{"compound": "the reaction CH2NCH* → CH2NC* + H* on Al/Cu-terminated η2-CuAl(001) (axes b < c < a)", "method": "r²SCAN+rVV10//rev-vdW-DF2", "remark": "not checked against measurements", "reaction energy (each species adsorbed separately) [eV]": 0.78}
{"compound": "a-Ta2O5 functionalized with OH at 4.7 groups/nm²", "system": "Ta atom (in Cl3Ta; bonded to 3 Cl, and to 3 O of the surface) of the adsorbed product of the step O-H* + O-TaCl4* → (O)2TaCl3* + HCl (earlier: TaCl5 binds at O-H and loses Cl as HCl), areal coverage of 0.79 per square nanometer", "method": "r²SCAN+rVV10", "remark": "one small patch, and a learned potential made the glass; the surface is metastable, as it has a lower form; the product may have lower forms", "shortest bond length Ta-Cl [Å]": 2.30, "longest bond length Ta-Cl [Å]": 2.43, "shortest bond length Ta-O (to the surface) [Å]": 1.92, "longest bond length Ta-O (to the surface) [Å]": 2.15, "height above the adsorbate-free surface's top heavy atom [Å]": 0.1}
{"compound": "aqueous oxidation of the Si-Si bond of SiH2-SiH2 in the ring SiH2(SiH2)4 (a cluster model of amorphous silicon) by H2O2", "system": "stepwise oxidative pathway, 1 M etchant, 3 added explicit waters", "method": "LC-ωPBE-D3(BJ)/SMD//B3LYP-D4", "remark": "this method missed its lab check; in ωB97M-V/SMD it lies below a neighboring minimum, so is no barrier from that side", "Gibbs energy of the first transition state relative to the separated reactants (Si-O forms and 2 H transfers, 25 °C) [kJ/mol]": 99.4}
{"compound": "gaseous Ta(CH3O)(CH3)2Cl2", "method": "ωB97X-D3(BJ)", "dipole moment [D]": 4.80}
{"compound": "Al2 As1 Sb1", "space_group": "P-4m2", "system": "Sn replacing Sb, ordered alloy", "method": "G0W0@r²SCAN + r²SCAN+rVV10 relaxation energies", "remark": "spin-orbit coupling matters here, and is left out; not converged with the cell's size; not checked against measurements", "transition level above valence band (0/-1) [eV]": 0.65}
{"compound": "the aqueous oxidation of the Si-Si bond of SiH(OH)-SiH2 in the ring SiH(OH)(SiH2)5 (a cluster model of amorphous silicon) by HO2⁻", "system": "3 further explicit waters, etchant at 1 mol/L, multistep oxidation", "method": "LC-ωPBE-D3(BJ)/SMD//B3LYP-D4", "remark": "this method missed its lab check", "Gibbs energy of the reactant complex relative to the separated reactants (25 °C) [kJ/mol]": -9.2, "Gibbs energy of the first transition state relative to the separated reactants (Si-O forms, 25 °C) [kJ/mol]": 25.5, "Gibbs energy of the intermediate relative to the separated reactants (adduct, 25 °C) [kJ/mol]": 14.4, "Gibbs energy of the second transition state relative to the separated reactants (Si-O forms, Si-Si breaks, O-O breaks and H transfer, 25 °C) [kJ/mol]": 44.8, "Gibbs energy of the product complex relative to the separated reactants (25 °C) [kJ/mol]": -517.1}
{"compound": "adsorbate-free Al(111) surface", "system": "ordered monolayer of the phosphonic acid C12H11O3P (R-PO(OH)2 → RPO3H* + ½ H2, R = biphenyl-4-yl), 4.84 molecules/nm², 2 per cell", "method": "optB88-vdW on rev-vdW-DF2 geometries", "remark": "this kind of calculation missed its lab check; such changes were mostly too negative; noisy by about 0.05 eV; a thicker slab binds a little more weakly", "change in work function on coating [eV]": -2.05}
{"compound": "diffusion of the pair of substitutional P and a vacancy on Ni sites in bulk NiAl", "method": "PBEsol", "remark": "the same calculation in r2SCAN missed its lab check; a path might leave an antisite behind", "migration barrier [eV]": 1.95}
{"compound": "reaction Co(acac)2* → Co(acac)* + acac* on Si-terminated CoSi2(111) precovered with 4.7 I per nm²", "system": "1.49 nm² cell, acac: acetylacetonate", "method": "harmonic transition-state theory on RPBE//rev-vdW-DF2", "remark": "getting through the layer probably has a higher barrier; may be too fast, as any rise to the separated fragments isn't counted; the reactant is unbound in this method, so this means little", "log10 of the forward rate constant in s⁻¹ (200 °C)": -2.3, "log10 of the forward rate constant in s⁻¹ (300 °C)": 0.2, "log10 of the forward rate constant in s⁻¹ (400 °C)": 2.0}
{"compound": "wurtzite GaN", "space_group": "P63mc", "system": "Al replacing Ga next to B replacing Ga, charge +1, Cs symmetry, local vibrational mode: the 6th highest of 10 found about its light atoms, in a phonon gap", "method": "r2SCAN", "remark": "further local modes may be missing", "share of the mode's kinetic energy (on the defect's B)": 0.27, "share of the mode's kinetic energy (on an N 1.53 Å from the defect's B, the higher in share of 2 such)": 0.13, "share of the mode's kinetic energy (on an N 1.53 Å from the defect's B, the lower in share of 2 such)": 0.13, "share of the mode's kinetic energy (on an N 1.54 Å from the defect's B)": 0.13, "share of the mode's kinetic energy (on an N 1.88 Å from the defect's Al)": 0.06, "share of the mode's kinetic energy (on the defect's Al)": 0.05}
{"compound": "amorphous 5:1:6 indium-gallium-zinc oxide", "system": "O atom (bonded to 2 In, 1 Ga and 1 Zn; 2.86 Å from the defect) at an O vacancy holding one H (charge +1; as H on metal; the missing O was bonded to 3 In and 1 Ga; nearest metals Ga at 1.7 Å, In at 2.4 Å, In at 2.4 Å, In at 2.8 Å and Zn at 3.5 Å)", "method": "HSE06 on r²SCAN geometries", "remark": "such values missed their lab check; a learned potential made the glass; the sign means little, as η is near 1", "quadrupole coupling C_Q of ¹⁷O [MHz]": 2.78}
{"compound": "clean anatase TiO2(101) surface", "system": "ordered monolayer of the carboxylic acid C7HF5O2 (R-COOH → RCOO* + H*, R = pentafluorophenyl, H* on a surface anion), 2.58 molecules/nm², 1 per cell", "method": "BEEF-vdW on rev-vdW-DF2 geometries", "remark": "not checked against measurements", "reaction energy per molecule (from the uncoated surface and the gas, negative if favourable) [eV]": -1.32}
{"compound": "Mn_2 cluster on the clean RuO2(110) surface", "system": "lowest-energy 2D structure, lying flat", "method": "PBEsol", "remark": "the slab's magnetism may be an artefact", "shortest Mn-Mn distance within the cluster [Å]": 3.01, "shortest distance to a surface O atom [Å]": 1.85, "net Bader charge on the cluster [e]": 2.05, "net Hirshfeld spin moment on the cluster [μB]": 0.0, "adhesion energy against the free cluster frozen in this shape (positive if bound) [eV]": 7.41}
{"compound": "amorphous Ga-Zn oxide (Ga:Zn = 1:5)", "system": "O atom (bonded to 1 Ga and 3 Zn; 3.73 Å from the defect) at interstitial H (charge -1; as a hydroxyl; nearest metals Zn at 2.3 Å, Zn at 2.3 Å, Zn at 2.4 Å, Zn at 2.6 Å and Zn at 2.9 Å)", "method": "LAK on r²SCAN geometries", "remark": "such values missed their lab check; a learned potential made the glass; it may ionize in a larger cell; metals trap two of the electrons, and in HSE06 such forms are almost never as stable as charge +1; includes a lasting rearrangement of the glass", "quadrupole coupling C_Q of ¹⁷O [MHz]": 2.82}
{"compound": "bare molybdenum (110) substrate", "system": "band of the C-C stretch of C bonded to three C and Mo (mixed with the bend of CH bonded to two C and three Mo; one mode per cell) at the reacting site after the step Pt(MeCp)Me3 → Pt(MeCp)Me2* + Me*, supercell cross-section 1.1 nm²", "method": "rev-vdW-DF2", "remark": "other bonds also changed, which the equation doesn't show; the product may have lower forms", "mean length of the stretching bonds [Å]": 1.502}
{"compound": "monoclinic Hf0.5Zr0.5O2, space group P21/c, doped with barium (3.12% of cation sites) and containing 1.56% compensating oxygen vacancies", "system": "in-plane lattice fixed to the polar phase's (111) plane at 0% biaxial strain, most stable orientation of this phase, one Zr16Hf15BaO63 special quasirandom structure", "method": "r2SCAN", "remark": "not checked against measurements; the monoclinic phase is strongly distorted", "energy relative to the polar Pca21 film [meV per formula unit]": 50.0}
{"compound": "α-cristobalite SiO2(101) with 4.9 single silanols per nm²", "system": "reaction O-H* + Mg(EtCp)2 → O-Mg(EtCp)* + EtCpH (first ligand exchange), 1.63 nm² cell", "method": "HSE06-D3(BJ)//r²SCAN+rVV10", "remark": "not checked against measurements; a ligand has slipped in that state", "adsorption energy before reaction (negative if bound) [eV]": -1.09}
{"compound": "polar Pca2₁ phase of Hf0.5Zr0.5O2 with 6.25 cat.% Ba and 6.25 cat.% W", "system": "unstressed, one Hf14Zr14Ba2W2O64 SQS, uniform polarization inversion, polar → tetragonal → reversed polar", "method": "r²SCAN+rVV10", "remark": "this method missed its lab check; the tetragonal structure is distorted; real films switch at far lower fields", "intrinsic coercive field from the path's steepest slope (forward) [MV/cm]": 10.3, "intrinsic coercive field from the path's steepest slope (backward) [MV/cm]": 12.0}
{"compound": "hafnon (HfSiO4)", "system": "Fe interstitial defect", "method": "r2SCAN", "Bader charge of the Fe atom (defect charge +2) [e]": 1.38, "Bader charge of the Fe atom (defect charge +1) [e]": 0.93, "Bader charge of the Fe atom (defect charge 0) [e]": 0.46, "Bader charge of the Fe atom (defect charge -1) [e]": 0.06, "Bader charge of the Fe atom (defect charge -2) [e]": -0.49}
{"compound": "Ir(111) + 1/4 ML O (fcc hollows, 2×2)", "system": "band of the antisymmetric C-H stretch of CH2 bonded to C and Ir (one mode per cell) at the reacting site after the step Ru(EtCp)2 → C14H17Ru* + H* (Ru(EtCp)2 dissociates at a C-H bond of an ethyl's CH3), supercell cross-section 1.0 nm²", "method": "rev-vdW-DF2", "remark": "such values missed their lab check in r2SCAN+rVV10; the product may have lower forms", "harmonic wavenumber [cm-1]": 2984}
{"compound": "P substituting for Si at the coincidence interface of tetragonal WSi2(110) with Ta-terminated WC-type TaN(0001)", "system": "one solute atom per 0.71 nm², matched at 4:9 surface cells, rotated by 0.2°, TaN strained by 3.1% and 2.3%", "method": "PBEsol", "remark": "not checked against measurements; an idealized interface, with no sites tried inside the TaN", "segregation energy from a substitutional site in bulk WSi2 (negative if bound) (most stable site) [eV]": -0.59}
{"compound": "hydroxyl-terminated alpha-Al2O3(1-102) with 4.1 terminal and 4.1 bridging OH groups per square nanometer", "system": "surface Al atom (bonded to 5 O, and to O of the adsorbate; 1.7 Å below the adsorbate-free surface's top heavy atom) beside intact adsorbed acetic acid, areal coverage of 0.82 per square nanometer", "method": "HSE06 ΔSCF on r²SCAN+rVV10 geometries", "remark": "a bond of the surface opens", "core-level Al 2p3/2 binding-energy shift (relative to the substrate's own line) [eV]": -0.01}
{"compound": "a-Ga2O3", "system": "O atom (bonded to 3 Ga; 3.65 Å from the defect) at an O vacancy holding one H (charge -1; as H on metal; the missing O was bonded to 3 Ga; nearest metals Ga at 1.4 Å, Ga at 1.5 Å, Ga at 2.6 Å, Ga at 2.8 Å and Ga at 3.4 Å)", "method": "r2SCAN", "remark": "not checked against measurements; a learned potential made the glass; the structure isn't a minimum in HSE06; metals trap two of the electrons; without the cell's charged background, about 0.2 eV higher per unit of positive charge; with the core hole its sign may differ", "initial-state O 1s binding-energy shift (relative to its element's mean in the defect-free film) [eV]": 0.79, "initial-state O 1s binding-energy shift (relative to the same atom without the defect) [eV]": 0.36}
{"compound": "clean wurtzite ZnO(10-10)", "system": "Cl atom (in BCl2; bonded to B, and to Zn of the surface) of reacted BCl3 (split into BCl2 (on O and Zn) and Cl (on Zn)), areal coverage of 0.75 per square nanometer", "method": "HSE06 ΔSCF on r²SCAN+rVV10 geometries", "remark": "its lab check passed, but had no case like this; other products may be lower", "core-level Cl 2p3/2 binding energy (from the vacuum level of the adsorbate-free surface, calibrated to one measured line) [eV]": 206.07}